Calculated properties

Crystal  Theory  Slope of the stacking-fault energy [mJ/m² per at.%]  Stacking-fault energy of the pure metal [mJ/m²]  Volume added per dissolved atom [Å³]
dilute alloy of La in Cu  DFT (r2SCAN)  -7.97  51.1  22.4
Ga in Cu  DFT (r2SCAN)  -4.34  51.1  2.93
dilute alloy of Al in Cu  DFT (r2SCAN)  -4.27  51.1  2.64
dilute alloy of S in Cu  DFT (r2SCAN)  -9.20  51.1  3.91